According to DFT (r2SCAN), Zn6TiO8 [Fm-3m, no. 225] (-1.5% uniaxial strain along [111]) has an E_strained − E_unstrained of 1.466 meV/atom and an axial stress under uniaxial loading (tensile positive) of -3.021 GPa.
At the hybrid DFT (HSE06) level, TaIrTiAl [F-43m, no. 216] (remark: not the ground state) shows a net magnetic moment μ of 0.75 μB/atom.
According to vdW-DF3-opt2, Y2CoRu3P4 [C222] (+1% biaxial strain in the (001) plane) has a density of states within about 0.2 eV of the Fermi energy of 0.542 states/eV per atom.
According to SevenNet-0 (machine-learned potential), TaNbC2 [R3m] has a formation energy from the elements of -0.45 eV atom⁻¹.
At the r2SCAN+SOC level, ScTaC2 [R-3m, no. 166] shows a formation energy from the elements of -0.89 eV atom⁻¹.
At the DFT-PBEsol level, BaPdGe3 [Fmm2, no. 42] shows a calculated E_g of 0.00 eV.
According to hybrid DFT (HSE06), Cd2SeTe [I-42d] (at 0.5 GPa) has a volume of 31.7 Å3/atom.
At the DFT (LDA) level, HfV3S6 [R-3] (remark: doubtful: it includes the strain energy of another functional's geometry) shows a formation energy from the elements of -1.07 eV atom⁻¹.
At the rVV10 level, ZrTi5N6 [P-3m1] shows a density of states within about 0.4 eV of the Fermi energy of 0.410 states/eV per atom.
According to DFT (r2SCAN), La3Fe2Au2 [C2/m, no. 12] (remark: doubtful: a missing or small moment may come from starting with too little spin, or none) has a volume of 23.8 Å3/atom.
At the r2SCAN-L level, L21 TiPd2In shows a formation energy from the elements of -0.55 eV atom⁻¹.
At the PET-OMat-S (machine-learned potential) level, SrScZn2Ga2 [P-3m1, no. 164] shows a bulk modulus K of 51 GPa.
At the hybrid DFT (HSE06) level, ordered Hg0.2Zn0.8Te [R3m, no. 160] (at 1.5 GPa) shows a wavenumber of the lowest-lying optical phonon at the Brillouin zone centre (negative if imaginary) of 22.16 cm⁻¹.
At the HSE03 level, SrTi2N3 [Immm, no. 71] shows a calculated E_g of 0.00 eV.
At the r2SCAN+rVV10 level, ordered Ta0.75Nb0.25Cr2 [P-4m2, no. 115] (remark: doubtful: it includes the strain energy of another functional's geometry) shows a formation energy from the elements of 0.08 eV atom⁻¹.
According to DFT (r2SCAN), Cd2Hg3STe4 [Cm] (-2.4% uniaxial strain along [010], other dimensions held) has a wavenumber of the lowest-lying optical phonon at the Brillouin zone centre (negative if imaginary) of 14.01 cm⁻¹.
At the PBE0 level, ordered CaSi0.5Ge0.5O3 [Pmc2_1, no. 26] shows a calculated E_g (direct) of 6.640 eV.
At the DFT-PBEsol level, WTiRuNi [Pmmm] shows a wavenumber of the lowest-lying optical phonon at the Brillouin zone centre (negative if imaginary) of 122.5 cm⁻¹.
According to DFT (r2SCAN), ordered Sc2In0.5Ga0.5C [P-6m2, no. 187] has a formation energy from the elements of -0.70 eV atom⁻¹.
At the rSCAN level, Ti2Zr2N3 [C2/m, no. 12] (on the lattice of Ti2V2N3) shows a density of states within about 0.2 eV of the Fermi energy of 0.345 states/eV per atom.
At the DFT (r2SCAN) level, HfZr2Ru3 [P4/mmm] (-1.5% uniaxial strain along [001]) shows a volume of 17.0 Å3/atom.
At the SevenNet-l3i5 (machine-learned potential) level, CaLa2ZrO6 [R3] shows a Hill-averaged shear modulus G_H of 49.95 GPa, a Hill-averaged Young's modulus of 128.8 GPa, an elastic stiffness c11 of 211.1 GPa, an elastic stiffness c12 of 104.0 GPa, an elastic stiffness c13 of 58.85 GPa and an elastic stiffness c33 of 115.0 GPa.
At the PET-OMAD-S (machine-learned potential) level, VPt [P4/nmm] shows a largest normal-mode wavenumber at the simulation cell's Brillouin-zone center of 285.7 cm⁻¹.
At the r2SCAN+rVV10 level, ZnVF6 [P312, no. 149] shows a volume of 11.3 Å3/atom.